DFT results

When Ni in an interstitial position in 2H-molybdenum diselenide in P6₃/mmc is calculated with HSE06 (remark: a lower state may be missing; this method missed its lab check on levels), the zero-phonon line energy E_ZPL for capture of an electron by the defect with charge +1 is 0.84 eV, the lattice reorganization energy λ (e⁻ capture, initial q = +1) is 0.16 eV, the mean phonon energy E_ph for capture of an electron by the +1 charge state is 26 meV, the S (Huang–Rhys, lower bound) for e⁻ capture at q = +1 is 6.1, the classical energy barrier to non-radiative electron capture by the defect in charge state +1 is 0.73 eV and the luminescence band maximum for radiative capture of an electron by the defect with charge +1 is 0.68 eV.
When a Cl atom (in Cl3Si; bonded to Si; one of 2 alike) of reacted SiCl4 (split into Cl3Si (on Ir and O) and Cl (on Ir)) on Ir(111), with a quarter layer of O in fcc hollows (2×2) (coverage 0.98 per nm²) is calculated with r2SCAN ΔSCF on r2SCAN+rVV10 geometries (remark: not checked against measurements; other products may be lower), the Cl 2p3/2 XPS chemical shift referenced to Cl bonded to Si in the free SiCl₄ molecule after addition of the adsorbate-free surface's work function is -1.66 eV, the Cl 2p3/2 BE shift, initial-state part (adsorbate-free surface WF added, reference: Cl bonded to Si in gas-phase SiCl₄) is 0.12 eV and the electronic relaxation part of the work-function-corrected chlorine 2p3/2 XPS shift vs. Cl attached to Si in SiCl₄ vapour (Φ of the adsorbate-free surface added) is -1.78 eV.
When Pt on Ga's site in wurtzite GaN in P63mc (neutral, 3 unpaired electrons, 1e20 defects/cm³) is calculated with HSE06 (partly with r2SCAN force constants) + T-matrix and Boltzmann transport (remark: the same calculation in r2SCAN missed its lab check; leaves out scattering by the defect's spin or reorientation), the ⟨τ_ph-def⁻¹⟩ at 1 THz (mass difference only) is 0.16 ns⁻¹, the ⟨τ_ph-def⁻¹⟩ at 1.5 THz (mass difference only) is 1.0 ns⁻¹, the ⟨τ_ph-def⁻¹⟩ at 2 THz (mass difference only) is 4.7 ns⁻¹, the ⟨τ_ph-def⁻¹⟩ at 3 THz (mass difference only) is 94 ns⁻¹, the ⟨τ_ph-def⁻¹⟩ at 4 THz (mass difference only) is 84 ns⁻¹ and the ⟨τ_ph-def⁻¹⟩ at 6 THz (mass difference only) is 34 ns⁻¹.
We ran optB88-vdW//rev-vdW-DF2 on C₂H₆ adsorbed on the Al/Ir-terminated IrAl(110) surface (remark: the same calculation in rev-vdW-DF2 missed its lab check on binding energies) and found that its harmonic ΔG_ads at 200 °C, 10 Pa is 0.67 eV, its harmonic ΔG_ads at 300 °C, 10 Pa is 0.85 eV and its harmonic ΔG_ads at 400 °C, 10 Pa is 1.03 eV.
When the etch step (*N)2SiF2 + H2O(g) → (*N)SiF2(OH) + *NH (H2O breaking the Si-N back bond; once the site has reacted with 1 HF; the site also has a dative bond to *NH) on a-Si₃N₄ with 4.3 NH₂/nm² and 4.3 NH/nm² (at the Si that starts bonded to F at 1.64, F at 1.68, N at 1.86, N at 1.96 and N at 1.97 Å, whose 1.96 Å bond breaks, 1.16 nm² cell) is calculated with RPBE//r2SCAN+rVV10 (remark: r2SCAN+rVV10 missed its lab check on barriers; a barrierless path may exist; a higher saddle may lie on the way; its edge-sharing tetrahedra may be unusually reactive; one patch of a glass that a learned potential made; one site of one small amorphous model; other bonds change too; the saddle covers only a later part of the step; the saddle covers only part of the step; the surface is metastable, as it has a lower form), the backward activation energy E_a,b is 1.74 eV.
When AlFI₂* → AlI₂* + F* on Al/Rh-terminated RhAl(110) is calculated with RPBE//rev-vdW-DF2 (remark: this method puts whole depositions too far uphill; a bond is so stretched that an adsorbate may be little more than its pieces; a pose with a barely broken bond is lower), the reaction energy with each species adsorbed separately is 0.93 eV.
When an ordered monolayer of the thiol C4H10S (R-SH → RS* + ½ H2, R = butyl) on unmodified copper (100) is calculated with r2SCAN+rVV10 on rev-vdW-DF2 geometries (remark: this kind of calculation missed its lab check; without the metal adatoms that real thiolates bind), the grafting density giving the lowest per-molecule energy (of 3.94, 4.51 and 5.26) is 3.94 molecules/nm².
When the aqueous cleavage of the In-N bond of InCl2(H2O)-NH2 (a cluster model of InN) by HBr (3 further explicit waters, etchant at 1 mol/L, its parts already together, a path on which the metal first binds the new group) is calculated with ωB97M-V/C-PCM//B3LYP-D4 (remark: this method missed its lab check; the vibrations don't confirm a saddle; includes the metal's uptake of water; the metal may hold too few waters), the Gibbs free energy change at 25 °C from the separated reactants to transition state 1 (In-Br bond-forming step) is -44.2 kJ mol⁻¹.